Calculated properties

We ran hybrid DFT (HSE06) on InAlBN3 (P3m1) and found that its calculated band-gap energy is 1.96 eV.
When titanium monosilicide (Cmmm, #65) is calculated with DFT-PBEsol, the mean density of states in a window of roughly ±0.2 eV centred on E_F is 0.540 states/eV per atom.
We ran DFT-PBEsol on HfTi3Si4 (Pm, #6) (Pm ordering, 30% unlike pairs) (remark: doubtful: it includes the strain energy of another functional's geometry) and found that its total energy with respect to the P21/m-ordered phase is -4.244 meV atom⁻¹.
When Ga2CS (P3m1, #156) (+3% biaxial strain parallel to (0001)) is calculated with GW (G0W0@LDA), the calculated band-gap energy is 1.44 eV.